BaAg2SiS4 (I222) by HSE -> smallest vertical energy difference, up to 5 eV, between the electron band and the next band near the conduction band edge in HSE06 1.37 eV
tetragonal thallium cadmium tin sulfide (Tl₂CdSnS₄) (I4̄2m) by HSE -> smallest vertical energy difference, up to 5 eV, between the electron band and the next band near the conduction band edge in HSE06 1.71 eV
tetragonal silver cadmium gallium telluride (AgCd₂GaTe₄) (I4̄2m) by HSE -> smallest vertical energy difference, up to 5 eV, between the electron band and the next band near the conduction band edge in HSE06 1.47 eV
altaite (lead telluride), carriers: electrons by HSE -> smallest vertical energy difference, up to 5 eV, between the electron band and the next band near the conduction band edge in HSE06 1.33 eV
MgGeAs2 (I-42d) by HSE -> smallest vertical energy difference, up to 5 eV, between the electron band and the next band near the conduction band edge in HSE06 0.22 eV
triclinic AsTeSe₂ (P1) by HSE -> smallest vertical energy difference, up to 5 eV, between the electron band and the next band near the conduction band edge in HSE06 0.40 eV, HSE06 electron effective mass averaged in the layer plane 0.23 m0
beta′-molybdenum(VI) oxide by HSE -> smallest vertical energy difference, up to 5 eV, between the electron band and the next band near the conduction band edge in HSE06 0.00 eV
Cu2SiTe3 (Cc) by HSE -> smallest vertical energy difference, up to 5 eV, between the electron band and the next band near the conduction band edge in HSE06 0.14 eV